Computed values

Task: estimate the HSE06 on r²SCAN geometries result for an O atom (bonded to 3 In and 1 Zn at 2.06 to 2.29 Å) in amorphous InGaZnO4 (cooled at 3 K/ps) (defect-free, quenched sample 8) (remark: such values missed their lab check; a learned potential made the glass).
Answer: ¹⁷O C_Q 5.11 MHz

Task: estimate the RPBE//rev-vdW-DF2 result for the reaction Mo(C2H4)F5* → MoF5* + C2H4* on Mo(110) (remark: this method puts whole depositions too far uphill).
Answer: ΔE of reaction with adsorbates at infinite separation -1.52 eV

Q: What does ωB97M-V//r²SCAN+rVV10 give for the reaction O-H* + O-InMe2* → (O)2InMe* + CH4 (later ligand exchange; following O-H* + InMe3 → O-InMe2* + CH4; the grafted In is bonded to one O and one OH of the surface) on hydroxylated (0001) surface of α-Al2O3 with a bridging OH density of 15.3 nm⁻² (slab model with a 1.37 nm² lateral cell) (remark: not checked against measurements)?
A: The energy change of reaction, final state = separated products is -0.38 eV, the reaction energy with products still adsorbed is -0.59 eV and the energy of desorption of the gaseous product is 0.21 eV.

Q: What does r²SCAN+rVV10 give for tetrakis(dimethylamido)hafnium adsorbed on a full inhibitor layer of ethanethiol (bound by EtSH + OH* → C2H5S* + H2O; 3.3 per nm²), less one molecule per cell, on non-crystalline HfO2 with 6.7 surface OH groups per square nanometer (1.19 nm² of surface per supercell) (remark: one patch of a glass that a learned potential made)?
A: The minimum N(molecule)–H(surface) distance is 1.71 angstrom, the height of the precursor's Hf relative to the undisturbed layer's topmost non-H atom is -0.1 angstrom and the adsorbate net charge from Bader analysis is 0.05 e.

Q: What does r²SCAN on r²SCAN+rVV10 geometries give for a C atom (bonded to 3 H and C) of intact adsorbed EtOH on Ir(111) with a quarter monolayer of O adsorbed at fcc hollows in a (2×2) pattern (surface coverage 0.98 nm⁻²)?
A: The ground-state Bader charge of C is 0.01 e, the atoms-in-molecules (AIM) charge on C with the core vacancy present and its charge counted is -1.12 e and the Bader electrons gained by the adsorbate upon core-hole creation (overestimates the charge transfer) is 0.23.

Task: estimate the scalar-relativistic r²SCAN result for the Ga–Cs pair (neutral atoms, isolated) (lowest-energy electronic state found).
Answer: HOMO level at 1.3 Å separation -3.45 eV, HOMO level at 1.4 Å separation -3.44 eV, HOMO level at 1.5 Å separation -3.40 eV, HOMO level at 1.6 Å separation -3.35 eV, HOMO level at 1.8 Å separation -3.19 eV and HOMO level at 2 Å separation -3.02 eV

Q: What does rev-vdW-DF2 give for the band of the Si-O stretch of OH bonded to Si (mixed with the motion of the slab's own bonds; the lower in wavenumber of 2 such; one mode per cell) at the reacting site before the step O-H* + O-Hf(C5H5)(NMe2)2* → (O)2Hf(C5H5)(NMe2)* + HNMe2 (earlier: HfCp(NMe2)3 binds at O-H and loses NMe2 as HNMe2) on amorphous SiO2 with 4.1 OH per nm² (1.5 nm² cell) (remark: such values missed their lab check in r2SCAN+rVV10; one small patch, and a learned potential made the glass)?
A: The harmonic wavenumber is 895 cm⁻¹.

Task: estimate the r²SCAN+rVV10 result for polar orthorhombic (Pca21) Hf0.5Zr0.5O2 with Y on 6.25% of the cation sites and compensating vacancies on 1.56% of the O sites ((111) film at +3% biaxial strain, one quasi-random Hf15Zr15Y2O63 cell) (remark: not checked against measurements).
Answer: tr(ε^S)/3 (static, relative) 29.7, clamped out-of-plane dielectric constant of the film (static) 28.2, orientationally averaged ε_∞ 4.79, ε_aa(0) at fixed strain, a being the long axis 21.6, constant-strain static dielectric constant, b-axis component 30.3 and static dielectric constant along the polar c axis at fixed strain 37.0

Task: estimate the r2SCAN result for silicon carbide (space group No. 186) (4H, (10-11)[-12-10] shear, all other stress components relaxed).
Answer: small-strain shear modulus 207 GPa

Q: What does r2SCAN give for a Si dangling bond (backed by two Ge and one Si) with added SH near the interface of HfO2/SiO2 on Si0.75Ge0.25(001) strained to Si (0.6 Å into Si0.75Ge0.25 from interface 4, bottom Si0.75Ge0.25 (001) face / SiO2) (remark: one site in one model; this method missed its lab check)?
A: The S–H separation at charge state 0 is 1.344 angstrom, the harmonic S-H stretching-mode wavenumber (q = 0) is 2649 cm⁻¹, the anharmonic S–H stretch-mode frequency at charge state 0 is 2547 cm⁻¹, the harmonic S–²H stretching frequency, charge state 0 is 1902 cm⁻¹ and the ν_anh(S-D), charge 0 is 1849 cm⁻¹.

Q: What does PBEsol give for an isolated Mo adatom on Ru(0001) with 25% Bi in the top layer (remark: the adatom is metastable, as it's lower once it enters or rearranges the surface; the clean slab's structure differs between functionals; the added element's arrangement is assumed)?
A: The d(ad–Ru), shortest, most stable site is 2.33 angstrom, the height above the topmost atom of the clean surface at the most stable adsorption site is 0.65 angstrom, the Bader charge in the ground-state adsorption site is 0.37 e and the magnitude of the adatom's Hirshfeld magnetic moment (spin only) at the lowest-energy site is 0.00 Bohr magnetons.

Task: estimate the r²SCAN+rVV10 result for tetragonal HfO2:Ti (P42/nmc, Ti at 6.25% of cations) (polar-phase (111) in-plane lattice, ε_∥ = -3%, this phase in its lowest-energy epitaxial orientation, single quasirandom Hf30Ti2O64 supercell) (remark: this method missed its lab check; the tetragonal cell is distorted, and is tetragonal only on average).
Answer: total energy difference with respect to the Pca2_1 ferroelectric film -15.8 meV per formula unit

Task: estimate the r2SCAN result for the Σ67 (337)[1-10] symmetric tilt grain boundary in diamond-cubic Ge (remark: not checked against measurements; a lower structure may exist; may depend on the cell's size).
Answer: separation energy 1.68 J/m2

Task: estimate the rev-vdW-DF2//r²SCAN+rVV10 result for the reaction 1/2 O2(g) → O(surface) on Cl-passivated Si0.5Ge0.5(100)-2×1 (1 Cl/dimer atom) at an added O coverage of 3.3 atoms nm⁻² (periodic surface cell, 1.23 nm² in area) (remark: r2SCAN+rVV10 missed its lab check on metals; a rebuilt layer, which a real surface needn't reach; one random arrangement of the alloy).
Answer: average ΔE of reaction over the coverage range from zero to the present coverage -3.63 eV and coverage-averaged reaction energy, 1.6 nm⁻² → this coverage -3.74 eV

Task: estimate the rev-vdW-DF2 result for sulfur in-diffusion at Rh(111) (1.8 × 10¹⁴ S atoms/cm², migration from the most favorable site no deeper than 2.15 Å to the most favorable one 2.15–4.3 Å deep) (remark: not checked against measurements; a host atom moved far off its site; the saddle leads to a state with a displaced host atom).
Answer: overall barrier height excluding zero-point energy 2.85 eV

Q: What does ωB97M-V/SMD//B3LYP-D4 give for the third transition state in the aqueous cleavage of the Si-O bond of Si(OH)3-OZr(OH)3 (a cluster model of a silicate of Zr) by acid hydrolysis with H3O⁺ (3 further explicit waters, etchant at 1 mol/L, associative path; at this point: Si-O breaks)?
A: The Si-O Wiberg bond order (bond to the leaving group) is 0.24, the IAO charge on the central Si atom is 1.91 e and the intrinsic atomic orbital (IAO) charge of the departing oxygen is -0.82 e.

Task: estimate the r²SCAN+rVV10 result for the reaction Ru(chd)(CO)3 → Ru(chd)(CO)2* + CO* (Ru(chd)(CO)3 = tricarbonyl(1,3-cyclohexadiene)ruthenium) at a full inhibitor layer of pyridine (bound by pyridine → C5H4N* + ½ H2; 4.5 per nm²), less one molecule per cell, on bare TiN(100) (1.78 nm² cell).
Answer: reacting Ru-C distance at the transition state 2.87 angstrom and reacting C-Ti distance at the transition state 3.94 angstrom

Q: What does r²SCAN ΔSCF on r²SCAN+rVV10 geometries give for a Si atom (in C3H9Si; bonded to 3 C, and to N of the surface) of the adsorbed product of the step N-H* + SiMe3(NMe2) → N-SiMe3* + HNMe2 on (10-10) surface of β-Si3N4 with NH2 and NH coverages of 4.5 and 4.5 nm⁻² (surface coverage 0.76 nm⁻²) (remark: its lab check passed, but had no case like this; the product may have lower forms)?
A: The Si 2p3/2 BE (vs. E_vac of the adsorbate-free surface, one-point calibration to experiment) is 105.06 eV, the Si 2p3/2 BE shift from the substrate signal is -0.51 eV, the initial-state Si 2p3/2 chemical shift referenced to the substrate signal is -0.78 eV and the Si 2p3/2 XPS shift due to final-state effects, measured from the substrate's own peak is 0.27 eV.

Task: estimate the r²SCAN+rVV10 result for a free-standing (100) film of 8 cation layers cut from tetragonal (P42/nmc) ZrO2 (indexed on a 3.6 × 3.6 × 5.2 Å cell, with 1 H2O taken up on each face per 37 Å² cell) (remark: not checked against measurements; it may have no barrier to the lower form; sensitive to the arrangement of H; only metastable; the k-mesh can miss a band edge).
Answer: bulk-referenced electron affinity (average of the two surfaces) 2.17 eV

Q: What does PBEsol give for polar o-HfO2 co-doped on the cation sublattice with Al (3.12%) and Nb (3.12%) (zero stress, one Hf30AlNbO64 SQS supercell, coherent switching, oxygen moving across the cation planes, Pbcm pathway) (remark: not checked against measurements)?
A: The polarization reversal barrier is 161.3 meV per formula unit, the reaction energy of polarization switching, E_final − E_initial, without dopant rearrangement is -1.7 meV per formula unit and the P_sp (half the switching charge along c) is 70.3 μC cm⁻².

Q: What does r²SCAN-D4//ωB97X-D3(BJ) give for the polar dissociation of an isolated Rh(PF3)4 molecule to Rh(PF3)3⁺ and PF3⁻ by electron impact (remark: not checked against measurements)?
A: The thermochemical reaction threshold ΔE(0 K) is 9.00 eV.

Task: estimate the scalar-relativistic Hartree-Fock result for the Sr–Ir pair (neutral atoms, isolated) (ΔE = E_pair − ΣE_atom, lowest electronic state identified) (remark: not checked against measurements).
Answer: E_int at R = 0.8 Å 628.5 eV, E_int at R = 0.9 Å 383.0 eV and E_int at R = 1 Å 235.4 eV

Q: What does r²SCAN+rVV10 give for the reaction O-H* + HfCl4 → O-HfCl3* + HCl at a full inhibitor layer of acetylacetone (enol) (bound by Hacac + OH* → C5H7O2* + H2O; 2.5 per nm²), less one molecule per cell, on disordered RuO2 layer on Ru(0001), with 3.8 OH per nm² (a model of ruthenium's native oxide) (1.57 nm² cell) (remark: not checked against measurements; an unconfirmed saddle; one patch of a glass that a learned potential made)?
A: The energy of the transition state with respect to the separated reactants is -1.90 eV, the activation barrier relative to the adsorbed state is 0.29 eV and the change in transition-state energy due to the inhibitor (inhibited − uninhibited, most favorable site on each) is -0.55 eV.

Q: What does rev-vdW-DF2 give for the reaction AlH3F* → AlH3* + F* on Al-terminated Al3Ti(110)?
A: The Al-F bond length in the transition state (breaking bond) is 3.26 angstrom, the abs(ν_imag) at the TS, rigid slab is 81 cm⁻¹, the total net Bader charge of the adsorbed species in the TS geometry is -1.95 e and the E_ZPE(TS) − E_ZPE(IS) is 0.00 eV.

Task: estimate the PBE0-D3(BJ)//ωB97X-D3(BJ) result for the gas-phase dissociative electron attachment e⁻ + MoCl3(OiPr) → MoCl2(OiPr) + Cl⁻ (remark: not checked against measurements).
Answer: thermochemical reaction threshold ΔE(0 K) -0.09 eV

Task: estimate the HSE06 result for LuCoGa5 (space group P4/mmm) (r2SCAN structure).
Answer: ρλ along the a axis at constant λ 13.7 ×10⁻¹⁶ Ω m², resistivity–mean free path product for transport along c, constant-λ approximation 26.4 ×10⁻¹⁶ Ω m² and resistivity times electron mean free path (same λ for all states, from the directional mean of the conductivity) 16.3 ×10⁻¹⁶ Ω m²

Q: What does optB88-vdW//rev-vdW-DF2 give for AlH adsorbed on Al-terminated γ-TiAl(110) (remark: the same calculation in rev-vdW-DF2 missed its lab check)?
A: The formation energy relative to Al(s) and H2(g) is -0.54 eV.

Q: What does r²SCAN-D4/SMD//B3LYP-D4 with no outer waters give for the replacement of H2O in [PtCl2(H2O)2] by Cl⁻ to form [PtCl3(H2O)]⁻ in aqueous solution (remark: the same calculation in ωB97M-V/SMD missed its lab check; the method's mean absolute error on like measurements is 8.8 log units)?
A: The binding constant expressed as log10 K at 25 °C is 11.8.

Task: estimate the RPBE//rev-vdW-DF2 result for Si-terminated CoSi2(111) with an adlayer of F atoms (slab area 1.12 × 10⁻¹⁴ cm² per cell) (remark: not checked against measurements; the surface itself rearranges; lies above a mixture of thinner and denser layers in rev-vdW-DF2; the thin slab's top layer has slid).
Answer: E_f per adsorbate at 9.0 nm⁻² (average, referenced to F2(g)) -3.65 eV, E_f per adsorbate at 9.9 nm⁻² (average, referenced to F2(g)) -3.57 eV and E_f per adsorbate at 11.7 nm⁻² (average, referenced to F2(g)) -3.49 eV

Task: estimate the r²SCAN+rVV10 result for rutile TiO2 ((101) film at +0.5% biaxial strain, space group P1) (remark: not checked against measurements; its symmetry isn't settled).
Answer: average length of the bonds to titanium 1.957 angstrom, smallest nearest-neighbor distance around Ti 1.931 angstrom, CN_eff(Ti) 6, maximum displacement of titanium atoms from their ideal sites 0.02 angstrom and maximum displacement of oxygen atoms from their ideal sites 0.01 angstrom

Q: What does rev-vdW-DF2 give for O/Pt(111) (2.1 O/nm², most stable site) (remark: this method missed its lab check on pure metals)?
A: The adsorption energy of O relative to H2O(g) − H2(g) (negative = exothermic) is 1.07 eV.

Q: What does HISS give for Al(Si) in sinoite (disilicon dinitride oxide) (spin magnetic moments of 1 and 0 μB in charge states 0 and -1, respectively)?
A: The generalized coordinate change ΔQ, charge states 0/-1 is 1.33 amu^½ Å and the maximum ionic displacement between the 0 and -1 charge states is 0.12 angstrom.